First-principles data

compound  case  theory  remark  I 3d5/2 XPS binding energy referred to the vacuum level of the surface before adsorption and calibrated to a single measured peak [eV]
amorphous HfO2 bearing 6.7 OH groups per square nanometer  I atom (bonded to Hf of the surface; accepting an H bond from O) of reacted HI (split into I (on Hf) and H (on O)), coverage 0.84 per nm²  HSE06 ΔSCF on r2SCAN+rVV10 geometries  its lab check passed, but had no case like this; one small patch, and a learned potential made the glass; other products may be lower  622.90